Simulation summary

interstitial C at the asymmetric 53° GB in hexagonal close-packed Ru with boundary planes (12 -10 -2 3)/(-4 -6 10 13), site no. 10 of 123 in order of increasing energy from a machine-learning potential, 0.77 solutes per nm²; r2SCAN + Landauer transport (remark: this method missed its lab check on pure metals' clean boundaries; it moved off that site as it relaxed); RA_doped − RA_clean -0.005 fΩ m²; resistance-area product 0.781 fΩ m²; mean grain-boundary reflection probability for electrons from the (12 -10 -2 3) grain 51.7 %; mean grain-boundary reflection probability for electrons from the (-4 -6 10 13) grain 59.0 %; ballistic Landauer conductance per unit area 0.7081 ×10¹⁵ S/m²
C at the Σ13 (510)[001] symmetric tilt grain boundary in fcc Cu, interstitial, 1.02 solute atoms per nm²; PBEsol + Landauer transport (remark: the same calculation in r2SCAN missed its lab check on pure metals' clean boundaries; may not be converged); RA_doped − RA_clean 0.125 fΩ m²; resistance-area product 0.237 fΩ m²; average reflection probability R 21.1 %; ballistic Landauer conductance per unit area 0.8927 ×10¹⁵ S/m²
Ti substituting for Ru at the Σ3 (111)[1-10] symmetric tilt grain boundary in CsCl-type RuAl, 1.62 solutes per nm² of boundary; PBEsol + Landauer transport (remark: the same calculation in r2SCAN missed its lab check on pure metals' clean boundaries; may not be converged); RA_doped − RA_clean 0.29 fΩ m²; resistance-area product 1.78 fΩ m²; average reflection probability R 71.1 %; ballistic Landauer conductance per unit area 0.3991 ×10¹⁵ S/m²
N_i at the Σ5 (210)[001] STGB in NiAl (CsCl type), 1.36 solutes per nm² of boundary; LAK + Landauer transport (remark: the same calculation in r2SCAN missed its lab check on pure metals' clean boundaries; may not be converged); RA_doped − RA_clean 0.117 fΩ m²; resistance-area product 0.969 fΩ m²; average reflection probability R 49.5 %; ballistic Landauer conductance per unit area 0.5115 ×10¹⁵ S/m²
B at the Σ13(510)[001] symmetric tilt GB in bcc Mo, interstitial dopant, areal concentration 1.32×10¹⁸ m⁻²; r2SCAN + Landauer transport (remark: this method missed its lab check on pure metals' clean boundaries; may not be converged); RA_doped − RA_clean -0.042 fΩ m²; resistance-area product 0.546 fΩ m²; average reflection probability R 40.2 %; ballistic Landauer conductance per unit area 0.7367 ×10¹⁵ S/m²
S at the Σ3 (112)[1-10] symmetric tilt grain boundary in fcc Rh, interstitial, 1.41 solute atoms per nm²; PBEsol + Landauer transport (remark: the same calculation in r2SCAN missed its lab check on pure metals' clean boundaries; may not be converged); RA_doped − RA_clean -0.014 fΩ m²; resistance-area product 0.371 fΩ m²; average reflection probability R 46.0 %; ballistic Landauer conductance per unit area 1.239 ×10¹⁵ S/m²